{"formula": "amorphous In-Ga oxide (In:Ga = 1:5)", "case": "In atom (bonded to 4 O; to 5 O without the defect; 3.83 Å from the defect) at an O vacancy holding one H (charge +1; as H on metal; the missing O was bonded to 3 Ga; nearest metals Ga at 1.9 Å, Ga at 2.1 Å, Ga at 2.4 Å, Ga at 3.4 Å and Ga at 3.6 Å)", "xc": "LAK on r²SCAN geometries", "remark": "such values missed their lab check, which had only other elements; a learned potential made the glass; includes a lasting rearrangement of the glass; the sign means little, as η is near 1", "QCC C_Q for In-115 [MHz]": -328}